When an O atom (bonded to 2 In and 1 Ga; 3.92 Å from the defect) at interstitial H (charge +1; as a hydroxyl; nearest metals Zn at 2.4 Å, In at 2.5 Å, Zn at 2.5 Å, In at 2.6 Å and In at 2.6 Å) in amorphous oxide with a metal composition of In:Ga:Zn = 4:2:3 is calculated with LAK on r2SCAN geometries (remark: such values missed their lab check; a learned potential made the glass), the quadrupole coupling C_Q of ¹⁷O is 4.30 MHz.

When an O atom (bonded to 1 In and 2 Ga at 1.85 to 2.06 Å) in non-crystalline In-Ga oxide of metal composition In:Ga = 1:5 (defect-free, melt-quenched sample 1) is calculated with r2SCAN (remark: such values missed their lab check; a learned potential made the glass), the quadrupole coupling C_Q of ¹⁷O is 5.15 MHz and the field-gradient asymmetry η is 0.30.

We ran HSE06 on r2SCAN geometries on an O atom (bonded to 1 Ga and 2 Zn; 3.48 Å from the defect) at an O vacancy holding two H (charge 0; as two H on metals; the missing O was bonded to 1 In, 2 Ga and 1 Zn; nearest metals Zn at 1.9 Å, Ga at 2.0 Å, In at 2.2 Å, Ga at 3.0 Å and Ga at 3.2 Å) in amorphous In-Ga-Zn oxide (In:Ga:Zn = 1:2:1) (remark: such values missed their lab check; a learned potential made the glass; includes a lasting rearrangement of the glass) and found that its quadrupole coupling C_Q of ¹⁷O is 3.53 MHz.

When an O atom (bonded to 3 In and 1 Ga at 1.87 to 2.60 Å) in amorphous oxide with a metal composition of In:Ga:Zn = 2:1:2 (defect-free, melt-quenched sample 2) is calculated with HSE06 on r2SCAN geometries (remark: such values missed their lab check; a learned potential made the glass), the quadrupole coupling C_Q of ¹⁷O is 2.65 MHz.